Calculated properties

Compound, Symmetry, System, measured, Functional, Remark, Result
orthorhombic GdFeO3, -, -, "saturation moment per atom 0.0098 μB (orthoferrite, in a saturating field, weak ferromagnetic moment of canted antiferromagnet)", r2SCAN meta-GGA, the magnetic order is undecided, magnetic moment 0.00 μB/atom
Na2CrO2, P-3m1, "wavelength: 633, thickness: 10", -, "r²SCAN, for the best-conducting or the mean polarisation", -, lowest plasmon energy for the most conductive or the average polarisation 2.29 eV
AuSbTe, P2_13, -, -, r²SCAN+rVV10, -, volume per atom 26.5 Å3/atom
(111)-oriented InPb3Bi surface, Cm, -, -, r²SCAN+rVV10, -, surface formation energy 0.48 J m⁻²
MoGe2, P6_222, -, -, r2SCAN meta-GGA, -, magnetic moment 0.00 μB/atom
Ti3O2N2, Cmmm, -, -, r2SCAN meta-GGA, -, calculated band-gap energy 0.00 eV
TaRuP, F-43m, -, -, r2SCAN meta-GGA, -, E_f -0.62 eV atom⁻¹
CuAu-ordered GaAlAs2, -, temperature: 300, "Al0.5Ga0.5As (alloy, F-43m): thermal conductivity 11 W/(m K) (alloy)", Boltzmann equation in r²SCAN, -, "avg. lattice thermal conductivity (LTC) at 300 K with the r2SCAN meta-GGA 43.0 W m⁻¹ K⁻¹; κ_lat along the lowest-conductivity axis (T = 300 K, BTE, r²SCAN) 38.72 W m⁻¹ K⁻¹; ratio of κL in the most conductive direction to that in the least conductive at 300 K (Boltzmann transport, r²SCAN) 1.17; average relative linewidth ⟨Γ/ω⟩ at 300 K from the r2SCAN phonon Boltzmann equation 0.33 %; coherence fraction κC/(κP + κC) at 300 K from r2SCAN BTE calculations 0.07 %"
Cu6Zn6Al, I4/mmm, start: r²SCAN, -, G₀W₀@r²SCAN, -, τe at 2 eV (G₀W₀) 25.0 fs; electron inelastic mean free path λ at 2 eV in the G0W0 approximation 22.0 nm; inelastic lifetime τ of 2 eV holes in the G0W0 approximation 16.1 fs; inelastic scattering length of holes at 2 eV in the G0W0 approximation 9.6 nm; electron inelastic mean free path λ at 5 eV in the G0W0 approximation 4.9 nm
Y2HfN3, Immm, -, -, "r²SCAN, for the best-conducting or the mean polarisation", -, lowest plasmon energy for the most conductive or the average polarisation 2.09 eV
LiPtCu6, Fm-3m, -, -, r2SCAN meta-GGA, -, volumetric mass density 9.97 g/cc; energy relative to competing phases 36 meV per atom; cohesive energy 3.95 eV atom⁻¹; electronic density of states at the Fermi level N(EF) 0.27 per eV per atom
BeSiS3, P4_2/mnm, -, -, "r²SCAN, harmonic", -, "lowest Γ-point optical phonon frequency (r2SCAN, negative if imaginary) 70 cm⁻¹; highest Γ-point phonon frequency without LO-TO splitting (r2SCAN) 618 cm⁻¹; lowest cell-doubling phonon frequency (r2SCAN, negative if imaginary) 37 cm⁻¹; frequency of the most unstable phonon mode from r2SCAN (negative, or 0 if all modes are stable) 0 cm⁻¹; highest lattice vibrational frequency from the r2SCAN meta-GGA 627 cm⁻¹; ⟨ωph⟩ (r2SCAN) 340 cm⁻¹"
(100)-oriented Cu2SiTe3 surface, Cmc2_1, -, -, r2SCAN meta-GGA, -, IP 4.56 eV
CaCu3V4O12, R-3, "gap: HSE06, wavelength: 365, period: 100, width: 30, height: 150", -, "Meep, on r²SCAN+U", -, extinction ratio of the wire grid at 365 nm 15.4 dB; wire grid polarizer transmission (365 nm) 72 %
TlBi3Te2I6, P-1, -, -, r²SCAN+rVV10, -, volumetric mass density 6.23 g/cc; energy relative to competing phases 33 meV per atom; cohesive energy 2.44 eV atom⁻¹
α-Bi2Ti4O11, -, -, "density 6.1 g/cm³ (single crystal, pycnometric)", r²SCAN+U, -, volumetric mass density 6.21 g/cc; energy relative to competing phases -4 meV per atom
LiMg2B4, R-3m, -, -, rev-vdW-DF2, -, E_f -0.08 eV atom⁻¹
Y2Si7O2, R-3m, -, -, r2SCAN meta-GGA, -, volume per atom 18.5 Å3/atom
YbCuZn2, Cmcm, -, -, r2SCAN meta-GGA, -, E_f -0.30 eV atom⁻¹
Ba2SiSb4, I-42d, temperature: 300, -, "derived from AMSET without the carriers' screening of phonons (r²SCAN's bands fitted to HSE06's, with spin-orbit coupling), and from the phonons' Boltzmann equation (r²SCAN)", -, peak dimensionless figure of merit for electron carriers at 300 K with the calculated phonon thermal conductivity κph 0.41
(310)-oriented Rb3TbF6 surface, I4/mmm, -, -, r2SCAN meta-GGA, perhaps lowered by a distortion, surface formation energy 0.12 J m⁻²
LaAlN2, P2_12_12_1, -, -, "at 0 K, PBEsol", -, max. clamped EO coefficient rij 1.40 pm/V; highest clamped EO figure of merit n³r 25.9 pm/V; maximum clamped n³r/ε (ε along the applied field) 1.43 pm/V
MgCdInAsSe2, P3m1, "bands: hse06, direction: fastest, kelvin: 300, field: 100, length: 50", -, ensemble Monte Carlo (on r²SCAN's valleys corrected by HSE06), -, transient electron drift velocity averaged over the initial 50 nm at 100 kV/cm 4.72 10⁷ cm/s; electron mobility parallel to the electric field (Monte Carlo) 2000 cm² V⁻¹ s⁻¹
Sr2ZnSbO6, Fm-3m, -, -, r2SCAN meta-GGA, -, elastic shear modulus 59 GPa; tensile modulus 153 GPa
CaAuO2, Cmce, -, -, r2SCAN meta-GGA, -, B0 99 GPa
(101)-oriented CuPd3O4 surface, Pmna, -, -, r²SCAN+rVV10, -, surface formation energy 1.67 J m⁻²
MnFeB3, Cmcm, -, -, r2SCAN meta-GGA, -, E_f -0.29 eV atom⁻¹
(40-3)-oriented Zr6Ti2Re surface, C2/m, -, -, r2SCAN meta-GGA, -, surface formation energy 1.82 J m⁻²
MgZn3S4, I-42m, -, -, r²SCAN+rVV10, -, volume per atom 20.1 Å3/atom
PtCrNbO6, P312, -, -, r2SCAN meta-GGA, -, magnetic moment 0.00 μB/atom
ZnIr2Se4, Fd-3m, -, -, r2SCAN meta-GGA, -, B0 101 GPa
Na2MgSi, P6_3/mmc, temperature: 300, -, r²SCAN+rVV10, -, "LTC in the direction of easiest heat flow at 300 K from the phonon Boltzmann equation at the r2SCAN level 3.18 W m⁻¹ K⁻¹; isotope-pure κph at T = 300 K, averaged over directions (BTE, r2SCAN) 2.90 W m⁻¹ K⁻¹; four-phonon scattering rate of heat-carrying phonons normalized to their total rate at 300 K (Boltzmann equation, r2SCAN functional) 8.3 %; Λ50 at 300 K (phonon BTE, r2SCAN) 15.4 nm; r2SCAN phonon thermal conductivity in the a direction at 300 K from Boltzmann transport theory 3.18 W m⁻¹ K⁻¹; κL along b at 300 K (r2SCAN, phonon BTE) 3.18 W m⁻¹ K⁻¹"